GaAlNAs (space group P3m1), neutral Li interstitial, 32-atom cell, from the pure elements by PBE+D2 (remark: doubtful: it includes the strain energy of another functional's geometry) → formation energy -0.44 eV
trigonal W₂S₃Se (space group P3m1, No. 156), neutral missing S atom (site 2 of 3), 24-atom supercell, referenced to the pure elements by PBE (remark: doubtful: it includes the strain energy of another functional's geometry) → formation energy 3.12 eV
BiSbSTe₂, neutral missing S atom (next to 2 Bi and 4 Sb) in a sheet, 20-atom supercell, referenced to the pure elements by SevenNet-0 (machine-learned potential) → formation energy 1.10 eV
beta-anhydrous magnesium chloride, neutral Cl self-interstitial, +1% biaxial (0001) strain, 72-atom supercell, Mg-rich conditions by rVV10 → formation energy 5.49 eV
HfZrSe2Te2 (space group P3m1), neutral Se vacancy (next to 3 Zr), 24-atom cell, from the pure elements by PBE+D3(BJ) → formation energy 3.67 eV
monoclinic CdZnSSe (space group Cm, No. 8), neutral Cd self-interstitial, 36-atom supercell, referenced to the pure elements by PBE → formation energy 2.28 eV
tetragonal MgNiH₂ (space group P4/mmm, No. 123), neutral missing Ni atom, +1% biaxial strain in the (001) plane of the ordered structure, 32-atom supercell, referenced to the pure elements by vdW-DF-cx (remark: doubtful: it includes the strain energy of another functional's geometry) → formation energy 0.23 eV
trigonal Ga₂AlP₃ (space group P3m1, No. 156), neutral Al on the Ga site (site 3 of 4), 48-atom supercell, referenced to the pure elements by MS2 (remark: doubtful: it includes the strain energy of another functional's geometry) → formation energy -0.73 eV
rhombohedral sodium bromide (NaBr) (space group R-3m, No. 166), neutral missing Br atom, +1.5% biaxial (111) strain, 32-atom supercell, Br-rich conditions by PBE → formation energy 4.18 eV
cubic ZrNi₅ (space group F-43m, No. 216), neutral missing Zr atom, supercell of 24 atoms, under zirconium-rich conditions by PET-OMat-S (machine-learned potential) → formation energy 5.44 eV
monoclinic HfZr₂TiO₈ (space group Pm, No. 6), neutral Ti on the Zr site (4-fold site), 24-atom supercell, referenced to the pure elements by PBEsol (remark: doubtful: it includes the strain energy of another functional's geometry) → formation energy 1.50 eV
rhombohedral Cd₃MgSe₄ (space group R-3m, No. 166), neutral Mg self-interstitial, 32-atom supercell, referenced to the pure elements by r2SCAN → formation energy 0.54 eV
monoclinic Ga₅P₃AsSb (space group Cm, No. 8), neutral missing Ga atom (site 5 of 5), 30-atom supercell, referenced to the pure elements by LDA (remark: doubtful: it includes the strain energy of another functional's geometry) → formation energy 2.01 eV
rhombohedral antimony arsenide (SbAs) (space group R3m, No. 160), neutral missing Sb atom, supercell of 32 atoms, under arsenic-rich conditions by PBEsol → formation energy 1.60 eV
rhombohedral Cd₂PCl (space group R3m, No. 160), neutral Cl on the P site, 28-atom supercell, referenced to the pure elements by PBE (remark: doubtful: it includes the strain energy of another functional's geometry) → formation energy -1.74 eV
TiZrN2 (space group P4/mmm), neutral Ti vacancy, 32-atom cell, from the pure elements by PBEsol → formation energy 3.09 eV